rev-vdW-DF2//r2SCAN+rVV10 gives the etch step *Co + *Br → CoBr(g) (the Co is an adatom, and takes Br from the terrace) on Co(0001) with 1.2 Br/nm² on the terrace (0.84 nm² supercell) (remark: not checked against measurements; the open-shell product is less sure) a reaction energy including product desorption of 4.01 eV.
ωB97M-V/SMD//B3LYP-D4 predicts that the first transition state in the aqueous cleavage of the Si-N bond of Si(NHSiH3)2(NH2)-NHSiH3 (a cluster model of silicon nitride) by F⁻ (3 further explicit waters, etchant at 1 mol/L, associative path; at this point: Si-F forms) has a Si–N(leaving group) Wiberg bond index of 0.76, an IAO charge on the central Si atom of 1.72 e, an intrinsic atomic orbital (IAO) charge of the departing nitrogen of -1.18 e and a WBI of the forming Si–F bond of 0.19.
ωB97M-V//ωB97X-D3(BJ) gives electron-impact ion-pair formation from gas-phase AsH2(NCO) yielding AsH2⁺ and NCO⁻ (remark: not checked against measurements) a thermochemical threshold at 0 K of 8.96 eV.
r2SCAN gives migration of the Ta interstitial in baddeleyite-type HfO2 (path: the lowest for long-range travel along one line, charge +2) (remark: a rival form or path lies close; the supercell may bias an open shell's anisotropy; not checked against measurements) a slope of migration energy vs. tensile biaxial strain in the (001) plane of -138 meV/% and a strain derivative of the migration barrier for uniaxial stress along [100] (tensile strain positive) of 18 meV/%.
HSE06 on r2SCAN geometries gives a Zn atom (bonded to 4 O; 2.86 Å from the defect) at interstitial H (charge -1; as H on metal; nearest metals Zn at 1.7 Å, In at 1.9 Å, Zn at 2.8 Å, Zn at 2.9 Å and Zn at 3.2 Å) in non-crystalline In–Ga–Zn oxide with [In]:[Ga]:[Zn] = 1:3:6 (remark: such values missed their lab check; a learned potential made the glass; usually not the lowest form at this charge) a ⁶⁷Zn NMR quadrupolar coupling parameter C_Q of 25.8 MHz.
r2SCAN on r2SCAN+rVV10 geometries predicts that the adsorbed product of the step O-H* + Si2Cl6 → O-Si(SiCl3)Cl2* + HCl (SiCl3 = trichlorosilyl) on hydroxylated α-Al2O3(0001) (15.3 bridging OH/nm²) (adsorbate coverage of 0.73 per nm²) (remark: the product may have lower forms) has an adsorption-induced vacuum level shift ΔE_vac (relative to the surface without adsorbate) of 1.95 eV.
PBEsol on r2SCAN geometries predicts that aluminum interstitial in amorphous Al2SiO5 (energetically preferred site of each cell, arithmetic mean over cells) (remark: not checked against measurements; a learned potential made the glass) has a (+/0) thermodynamic transition level above the valence band edge of 3.39 eV.
ωB97M-V//PBE0-D3(BJ) predicts that the gas-phase reaction B(NMe2)2(OH) → B(NMe2)2 + OH (remark: not checked against measurements) has a bond dissociation enthalpy (BDE) at 298 K of 594.8 kJ mol⁻¹, a reaction Gibbs free energy at 298 K and 1 bar of 546 kJ mol⁻¹, a reaction Gibbs free energy at 500 K and 1 bar of 513 kJ mol⁻¹ and a reaction Gibbs free energy at 700 K and 1 bar of 480 kJ mol⁻¹.
r2SCAN+rVV10 gives tin-doped tetragonal-phase Hf0.5Zr0.5O2 (P42/nmc), doping level 6.25% of cation sites (zero external stress, random alloy modelled by one Hf15Zr15Sn2O64 SQS) (remark: not checked against measurements) a direction-averaged optical permittivity of 4.90.
PBEsol ΔSCF on HSE06 geometries predicts that a Si atom (bonded to 3 O at 1.61 to 1.63 Å and 1 N at 1.71 Å; 5.3 Å into the amorphous Si4O5N2 from the interface) in a stack of Si4O5N2 on Si(001) (remark: atoms' shifts narrowly missed their lab check; one small model of the interface; the frozen core made Si's shifts 12% too large in test molecules; includes this model's interface dipole) has a Si 2p binding energy shift relative to the average inside the Si layer of 3.30 eV, a Si 2p BE shift due to initial-state effects, relative to the average BE inside the Si of 1.32 eV and a screening contribution to the Si 2p binding energy shift relative to the average in the interior of the Si layer of 1.98 eV.
r2SCAN+rVV10//rev-vdW-DF2 predicts that the reaction W((CH3)3CN)2* → W(CH3C(CH2)(CH3)N)((CH3)3CN)* + H* on W(110) (remark: this method puts whole depositions too far uphill; a ligand is bound by another atom than usual) has a reaction energy for separately adsorbed reactants and products of -1.08 eV.
DD-PBE0 predicts that the O2 interstitial in amorphous In-Zn oxide with a cation ratio of In:Zn = 1:1 (at a site beside a void where it rests at charge -1 as a superoxide ion, with O bonded to Zn at 1.99 Å, Zn at 2.09 Å, and O bonded to Zn at 2.32 Å, In at 2.41 Å, Fermi level at the conduction band minimum, against O2 gas) (remark: a learned potential made the glass; not checked against measurements, and a related check on crystals missed; without dispersion; one site in one model; includes a lasting rearrangement of the glass) has an E_form, charge state -2 of -0.08 eV.